ZrIn3 in I4/mmm, -1.2% biaxial strain in the (001) plane
functional: PET-MAD-S 1.6 (machine-learned potential)
E_strained − E_unstrained: 3.435 meV per atom
average of the two in-plane principal stresses (tension taken as positive): -2.114 GPa

β-HgS in F4̄3m, +1% uniaxial deformation along [001]
functional: PBEsol+D3
E_strained − E_unstrained: 0.045 meV per atom
uniaxial stress (tension positive): 0.064 GPa

BaTiO3 in Amm2, +4.5% shear strain between [010] and [001]
functional: optPBE-vdW
E_strained − E_unstrained: 1.570 meV per atom
τ_shear: 0.634 GPa

InAlN₂ in I4̄2d, -0.5% uniaxial deformation along [001]
functional: r2SCAN meta-GGA
E_strained − E_unstrained: 0.136 meV per atom
uniaxial stress (tension positive): -0.611 GPa

AlSiCN in P3m1, -2.4% uniaxial strain along [11-20]
functional: DFT-LDA
E_strained − E_unstrained: 7.907 meV per atom
uniaxial stress (tension positive): -10.47 GPa

MgZr₃N in Pmmm, -3.6% uniaxial deformation along [100], cell otherwise fixed
functional: PET-OMAD-S (machine-learned potential)
E_strained − E_unstrained: 14.59 meV per atom
uniaxial stress (tension positive): -7.159 GPa

InAl₃P₄ in P3m1, +6.75% [0001]/[11̄00] shear strain
functional: PET-MAD-S 1.6 (machine-learned potential)
E_strained − E_unstrained: 10.93 meV per atom
τ_shear: 2.369 GPa

YGaF₆ in Fm3̄m, -1% (001) biaxial strain
functional: PET-MAD-S 1.6+D3(BJ) (machine-learned potential)
E_strained − E_unstrained: 2.832 meV per atom
average of the two in-plane principal stresses (tension taken as positive): -2.775 GPa

zinc-blende BeTe, under biaxial strain of +2.4% in the (110) plane, other dimensions fixed
functional: DFT (PBEsol)
E_strained − E_unstrained: 10.76 meV per atom
average of the two in-plane principal stresses (tension taken as positive): 3.309 GPa

Tl₃VSe₄ in I4̄3m, under biaxial strain of +4.5% in the (111) plane, other dimensions fixed
functional: r2SCAN meta-GGA
E_strained − E_unstrained: 17.10 meV per atom
average of the two in-plane principal stresses (tension taken as positive): 1.818 GPa

HfSn₃SSe₇ in P3m1, +1.2% (0001) biaxial strain
functional: DFT-LDA
E_strained − E_unstrained: 2.596 meV per atom
average of the two in-plane principal stresses (tension taken as positive): 1.506 GPa

Pb5Se4Te in C2/m, -0.75% uniaxial strain along [001]
functional: DFT (PBEsol)
E_strained − E_unstrained: 0.229 meV per atom
uniaxial stress (tension positive): -0.331 GPa

face-centered cubic Au, +1.5% uniaxial deformation along [111]
functional: WC
remark: doubtful: the k-mesh, or the interpolation on it, may be too coarse
E_strained − E_unstrained: 0.536 meV per atom
uniaxial stress (tension positive): 1.266 GPa

Cr₃Ge in Pm3̄n, -3% (001) biaxial strain
functional: PET-OMAD-S (machine-learned potential)
E_strained − E_unstrained: 35.35 meV per atom
average of the two in-plane principal stresses (tension taken as positive): -17.19 GPa

RuSn₂ in I4/mcm, +1.6% (100) biaxial strain
functional: PET-OMat-S (machine-learned potential)
E_strained − E_unstrained: 6.676 meV per atom
average of the two in-plane principal stresses (tension taken as positive): 3.182 GPa

HfW₂O₈ in P3̄m1, under biaxial strain of +1.6% in the (0001) plane, other dimensions fixed
functional: rVV10
remark: doubtful: it relaxed to a cell whose proportions differ from the given one's by over 8%
E_strained − E_unstrained: 4.913 meV per atom
average of the two in-plane principal stresses (tension taken as positive): 2.977 GPa

3R-WS2 in R3m, -0.8% uniaxial strain along [1-100]
functional: rVV10
E_strained − E_unstrained: 0.793 meV per atom
uniaxial stress (tension positive): -1.718 GPa

Sr₂CN₂F₂ in P3̄m1, +1% uniaxial deformation along [11̄00]
functional: DFT (PBEsol)
E_strained − E_unstrained: 0.360 meV per atom
uniaxial stress (tension positive): 0.702 GPa

Ge₅Si₃ in Cm, under biaxial strain of +2% in the (010) plane, other dimensions fixed
functional: DFT (PBEsol)
E_strained − E_unstrained: 10.10 meV per atom
average of the two in-plane principal stresses (tension taken as positive): 3.581 GPa

HfSeTe in P3m1, +3% (0001) biaxial strain
functional: rVV10
E_strained − E_unstrained: 14.36 meV per atom
average of the two in-plane principal stresses (tension taken as positive): 2.704 GPa

Pb₂Cd₂S₃Te in Pm, +3% uniaxial deformation along [010]
functional: r2SCAN meta-GGA
E_strained − E_unstrained: 2.863 meV per atom
uniaxial stress (tension positive): 0.992 GPa

GeSi₇ in Pmm2, +3% uniaxial deformation along [001]
functional: GFN1-xTB (tight binding)
E_strained − E_unstrained: 5.475 meV per atom
uniaxial stress (tension positive): 2.685 GPa

2H-SnS₂, +2.25% [11̄00]/[0001] shear strain
functional: rev-vdW-DF2
E_strained − E_unstrained: 0.355 meV per atom
τ_shear: 0.222 GPa

Mg₂Zn₃Te₅ in I4̄m2, +0.75% uniaxial deformation along [110]
functional: DFT-LDA
E_strained − E_unstrained: 0.164 meV per atom
uniaxial stress (tension positive): 0.236 GPa

Cu₂HgGeS₂Te₂ in C2, -2% (010) biaxial strain
functional: DFT-LDA
E_strained − E_unstrained: 4.435 meV per atom
average of the two in-plane principal stresses (tension taken as positive): -1.552 GPa

AgAuCl₄ in C2/c, -1% (001) biaxial strain
functional: r²SCAN+D3(BJ)
E_strained − E_unstrained: 0.284 meV per atom
average of the two in-plane principal stresses (tension taken as positive): -0.189 GPa

Al₄P₂AsSb in R3m, under biaxial strain of +3% in the (0001) plane, other dimensions fixed
functional: PET-OMAD-S (machine-learned potential)
E_strained − E_unstrained: 19.52 meV per atom
average of the two in-plane principal stresses (tension taken as positive): 4.282 GPa

wurtzite InP in P63mc, -2.4% uniaxial strain along [11-20]
functional: DFT (PBEsol)
E_strained − E_unstrained: 4.143 meV per atom
uniaxial stress (tension positive): -2.191 GPa

GaAl₂BN₄ in I4̄2m, -3% (001) biaxial strain
functional: r2SCAN meta-GGA
E_strained − E_unstrained: 21.97 meV per atom
average of the two in-plane principal stresses (tension taken as positive): -12.85 GPa

TiNBr in R-3m, -1% uniaxial strain along [11-20]
functional: r²SCAN+D3(BJ)
E_strained − E_unstrained: 0.734 meV per atom
uniaxial stress (tension positive): -1.466 GPa

Cs2SnBrCl3I2 in Fmm2, +3% biaxial strain in the (100) plane
functional: r²SCAN+D3(BJ)
E_strained − E_unstrained: 2.690 meV per atom
average of the two in-plane principal stresses (tension taken as positive): 0.385 GPa

SnSSe in I4₁md, +1% uniaxial deformation along [110]
functional: DFT (PBEsol)
E_strained − E_unstrained: 0.338 meV per atom
uniaxial stress (tension positive): 0.442 GPa